DFT results

- amorphous 5:1:3 indium-gallium-zinc oxide, O atom (bonded to 1 Ga and 2 Zn at 1.82 to 1.95 Å), defect-free, quenched sample 3: LAK on r2SCAN geometries (remark: such values missed their lab check; a learned potential made the glass) ¹⁷O quadrupolar coupling constant C_Q -3.00 MHz
- non-crystalline InGaZnO$_{4}$ formed by cooling at 270 kelvin per picosecond, O atom (bonded to 2 In and 2 Zn at 1.98 to 2.26 Å), defect-free, quenched sample 2: r2SCAN with semicore states (remark: such values missed their lab check; a learned potential made the glass) ¹⁷O quadrupolar coupling constant C_Q 3.43 MHz
- amorphous 1:2:1 indium-gallium-zinc oxide, O atom (bonded to 1 In, 2 Ga and 1 Zn; to 1 In and 2 Ga without the defect; 3.80 Å from the defect) at an O vacancy holding two H (charge +2; as one H on metal and a hydroxyl; the missing O was bonded to 1 In, 2 Ga and 1 Zn; nearest metals Zn at 1.8 Å, In at 2.0 Å, Ga at 2.4 Å, Ga at 2.8 Å and Ga at 3.2 Å): HSE06 on r2SCAN geometries (remark: such values missed their lab check; a learned potential made the glass; includes a lasting rearrangement of the glass) ¹⁷O quadrupolar coupling constant C_Q 4.53 MHz
- non-crystalline In-Ga oxide of metal composition In:Ga = 1:1, O atom (bonded to 1 In and 2 Ga; 2.54 Å from the defect) at an O vacancy holding one H (charge +1; as H on metal; the missing O was bonded to 1 In and 2 Ga; nearest metals Ga at 1.7 Å, In at 2.2 Å, Ga at 2.8 Å, In at 3.4 Å and Ga at 3.6 Å): DFT (r2SCAN) (remark: such values missed their lab check; a learned potential made the glass; includes a lasting rearrangement of the glass) ¹⁷O quadrupolar coupling constant C_Q 6.21 MHz, asymmetry parameter of the nuclear quadrupole interaction 0.28